DFT results

Task: estimate the DFT-PBE result for MgLa2O4 [I4/mmm] (-0.8% biaxial strain in the (001) plane).
Answer: computed band gap 2.50 eV

Q: What does HSE06+D4 give for InAlMgO4 [R3m] ([11-20]–[0001] shear strain: +3%)?
A: The computed lowest direct band-gap energy E_dir is 4.243 eV.